r2SCAN meta-GGA predicts that Pd$_5$HfMg$_4$ [P4/mmm] has an average Bader charge of Mg of 1.58 e, an average Bader charge of Hf of 1.69 e and an average Bader charge of Pd of -1.60 e.